RPBE gives MnP-type CrP in Pnma an average DOS within approximately ±0.2 eV of the Fermi level of 0.902 states/eV per atom.